Q: What does GLLB-SC give for Sc₂AlN₃ (space group P3̄m1, No. 164) (+1.6% isotropic strain within the (0001) plane)?
A: The calculated band gap is 1.78 eV.

Q: What does r2SCAN give for SrPbSO₆ (space group P312, No. 149)?
A: The calculated band gap is 1.99 eV.

Q: What does HSE06 give for MoCr₈ (space group I4/mmm, No. 139)?
A: The calculated band gap is 0.00 eV.

Q: What does r2SCAN+rVV10 give for CaNiAg (space group Imma)?
A: The calculated band gap is 0.00 eV.

Q: What does HSE06 give for CaS (space group P63/mmc)?
A: The calculated band gap is 3.65 eV.
Measurements on CaS (Fm-3m) find a band gap of 4.41 eV.

Task: estimate the LDA result for MgScIrPb (space group F4̄3m, No. 216) (remark: doubtful: the result may owe much to the strain of another method's geometry).
Answer: calculated band gap 0.00 eV

Task: estimate the HISS result for Li₂BeSiTe₄ (space group I4̄, No. 82) (at 4 GPa).
Answer: calculated band gap 2.29 eV

Q: What does evGW0@r2SCAN give for RbMgAsBr₃Cl₃ (space group P1, No. 1)?
A: The calculated band gap is 5.51 eV.